{"formula": "Ni7GaP2", "sg": "#139", "xc": "r2SCAN", "remark": "metallic, and in good metals electrons carry most of the heat", "ratio of bulk modulus to shear modulus": 2.41, "longitudinal sound velocity [km s⁻¹]": 6.33, "transverse elastic wave velocity vt [km s⁻¹]": 3.27, "average sound velocity [km s⁻¹]": 3.66, "Debye temperature [K]": 484, "κph,min [W/m-K]": 1.4}